First-principles data

Task: estimate the HISS + transition-state theory with a kT/h prefactor result for a Si dangling bond (backed by three Si, a centre of the Pb family) near the interface of SiO₂ on Si₀.₇₅Ge₀.₂₅(110) with the in-plane lattice parameter of the Si₀.₇₅Ge₀.₂₅ fixed to that of Si (0.9 Å into the Si0.75Ge0.25 from interface 1, total charge 0, reaction: Si• + HCl → Si-Cl + H) (remark: one path at one site in one model; the released atom ends up bonded, not free; not checked against measurements).
Answer: base-10 logarithm of the zero-point-corrected forward rate in s⁻¹ at 125 °C 10.9 and base-10 logarithm of the zero-point-corrected forward rate in s⁻¹ at 400 °C 11.9

Q: What does RPBE + transition-state theory with a kT/h prefactor give for a dangling orbital on nitrogen bridging two Si atoms close to where nitrided SiO₂ meets the (001) face of silicon (1.9 Å into the amorphous SiO2 from interface 2, total charge 0, reaction: N-H → bare N + H on a nearby anion) (remark: one path at one site in one model; not checked against measurements)?
A: The base-10 logarithm of the zero-point-corrected forward rate in s⁻¹ at 125 °C is -22.8, the base-10 logarithm of the zero-point-corrected forward rate in s⁻¹ at 400 °C is -8.0, the log10 of the backward rate constant in s⁻¹, including ZPE correction, at 125 °C is 6.4 and the log10 of the backward rate constant in s⁻¹, including ZPE correction, at 400 °C is 9.3.

Task: estimate the r2SCAN + transition-state theory with a kT/h prefactor result for a C dangling bond (backed by three Si) near the interface of SiO2 on the polar faces of 4H-SiC (0.8 Å into the 4H-SiC from interface 2, the C face, (000-1), of 4H-SiC against SiO2, total charge 0, reaction: C-H → bare C + H on a nearby anion) (remark: one path at one site in one model; the same calculation in HSE06 missed its lab check).
Answer: base-10 logarithm of the zero-point-corrected forward rate in s⁻¹ at 125 °C -19.1 and base-10 logarithm of the zero-point-corrected forward rate in s⁻¹ at 400 °C -5.8

Q: What does r2SCAN + transition-state theory with a kT/h prefactor give for V_O defect in the interface region of a-SiO₂ on a-InGaZnO₄, interface model 2 (1.8 Å into the amorphous SiO2 from interface 1, total charge 0, reaction: Si-Si + H2 → Si-H + H-Si) (remark: one path at one site in one model; not checked against measurements)?
A: The base-10 logarithm of the zero-point-corrected forward rate in s⁻¹ at 125 °C is -6.8, the base-10 logarithm of the zero-point-corrected forward rate in s⁻¹ at 400 °C is 1.5, the log10 of the backward rate constant in s⁻¹, including ZPE correction, at 125 °C is -28.3 and the log10 of the backward rate constant in s⁻¹, including ZPE correction, at 400 °C is -11.3.

Task: estimate the HISS + transition-state theory with a kT/h prefactor result for a Ga dangling bond (backed by two As and one O) near the interface of Al2O3 on Ga-terminated GaAs(001) (0.8 Å into the GaAs from interface 1, the upper cation-terminated (001) face of GaAs against Al2O3, total charge +1, reaction: Ga-H + H on an anion → bare Ga + H2) (remark: one path at one site in one model; not checked against measurements).
Answer: base-10 logarithm of the zero-point-corrected forward rate in s⁻¹ at 125 °C 3.2 and base-10 logarithm of the zero-point-corrected forward rate in s⁻¹ at 400 °C 7.4

Q: What does HSE06 + transition-state theory with a kT/h prefactor give for an N dangling bond (backed by two Si) near the interface of Si₃N₄ on the polar faces of GaN (3.3 Å into the amorphous Si3N4 from interface 2, the N face, (000-1), of GaN against Si3N4, total charge 0, reaction: N• + H2 → N-H + H) (remark: one path at one site in one model; the released atom ends up bonded, not free; more than one step, with one saddle converged; not checked against measurements)?
A: The base-10 logarithm of the zero-point-corrected forward rate in s⁻¹ at 125 °C is 9.1 and the base-10 logarithm of the zero-point-corrected forward rate in s⁻¹ at 400 °C is 10.9.

Q: What does HISS + transition-state theory with a kT/h prefactor give for a dangling bond on an N atom bonded to two Si, near the Si₃N₄–Si(001) interface (1.6 Å into the amorphous Si3N4 from interface 1, total charge +1, reaction: among the atoms of N-H + H on an anion, a step that breaks Si-Si, N-H and N-H and forms Si-N, Si-H and N-H) (remark: one path at one site in one model; a more direct path may be much lower; more than one step, with one saddle converged; a lower spin state wasn't relaxed; not checked against measurements)?
A: The base-10 logarithm of the zero-point-corrected forward rate in s⁻¹ at 125 °C is -37.1, the base-10 logarithm of the zero-point-corrected forward rate in s⁻¹ at 400 °C is -16.5, the log10 of the backward rate constant in s⁻¹, including ZPE correction, at 125 °C is -45.8 and the log10 of the backward rate constant in s⁻¹, including ZPE correction, at 400 °C is -21.6.

Q: What does HISS + transition-state theory with a kT/h prefactor give for an O vacancy near the interface of HfO₂/SiO₂ on the Si(001) substrate (0.3 Å into the Si from interface 1, the upper (001) face of Si against SiO2, total charge 0, reaction: Si-Si + NH3 → Si-NH2 + H-Si) (remark: one path at one site in one model; not checked against measurements)?
A: The base-10 logarithm of the zero-point-corrected forward rate in s⁻¹ at 125 °C is -36.4, the base-10 logarithm of the zero-point-corrected forward rate in s⁻¹ at 400 °C is -16.0, the log10 of the backward rate constant in s⁻¹, including ZPE correction, at 125 °C is -5.7 and the log10 of the backward rate constant in s⁻¹, including ZPE correction, at 400 °C is 2.1.